Simulation summary

| Formula | Space group | Case | Method | Result |
|---|---|---|---|---|
| As₃Ga₅P₂ | I4̄m2, No. 119 | +0.5% strain applied along the [100] axis | PET-OMAD-S+D3(BJ) (machine-learned potential) | strain energy Es 0.191 meV per atom; uniaxial stress (+ tensile, − compressive) 0.559 GPa |
| CoF₉KZn₃ | Cc, No. 9 | - | PBE+U | unit-cell parameter a 12.36 Å; b 7.166 Å; c 11.44 Å; angle between the a and c axes of the conventional cell 90.50 deg |